Task: estimate the r²SCAN result for Sc4CSeS2 [Cmme, no. 67].
Answer: density of electronic states g(E) within roughly 0.4 eV on either side of the Fermi level 0.359 states/eV per atom and energy relative to the I4/mmm ordering 12.89 meV per atom